Calculated properties

r²SCAN+rVV10 predicts that a hexagonal ZnKP(11-20) slab (space group P-6m2, #187) (6.0 Å thick film) has a calculated Eg (direct) of 1.239 eV.
N12-SX gives orthorhombic La2STe2 (space group Cmc21, #36) a calculated Eg (direct) of 1.883 eV.
HSE06 predicts that a tetragonal Au2Cs3Br(101) slab (space group P4/mmm, #123) (8.0 Å thick film) has a calculated Eg (direct) of 1.806 eV.
HSE06 gives a monoclinic Sn2BaCs2S4(010) slab (space group C2/m, #12) (8.3 Å thick film) a calculated Eg (direct) of 2.084 eV.
HISS predicts that a rhombohedral AuYO2(11-20) slab (space group R-3m, #166) (12.4 Å thick film) has a calculated Eg (direct) of 3.826 eV.
N12-SX predicts that an orthorhombic SnAg2Se3(010) slab (space group Fdd2, #43) (19.2 Å thick film) has a calculated Eg (direct) of 0.947 eV.
r²SCAN+rVV10 gives a monoclinic InAgMg2Se4(010) slab (space group Cm, #8) (4.3 Å thick film) a calculated Eg (direct) of 2.291 eV.
LDA gives a rhombohedral InCdSbS(11-20) slab (space group R3m, #160) (6.6 Å thick film) a calculated Eg (direct) of 1.069 eV.